DFT results

Formula, Space group, Method, Computed minimum direct band gap [eV]
trigonal CsF6GaNi, P312, HSE06, 6.56